Computed values

trinickel aluminide (space group Fm-3m, #225) / OFR2 / theoretical band gap 0.00 eV; vs observed: Ni3Al (Cu3Au type, Pm-3m): band gap 0 eV (a metal, no gap)
sodium cadmium phosphate (space group I-4, #82) / mBJ / theoretical band gap 6.35 eV